Ag2CdSiS4 [Pmn21] was studied in DFT (LDA), where its volume equals 21.0 Å3/atom.